When ZrTiPd (P4/nmm) (+1.6% biaxial strain in the (001) plane) is calculated with MACE-MPA-0 (machine-learned potential) (remark: without LO-TO splitting), the highest zone-center phonon frequency is 261 cm⁻¹.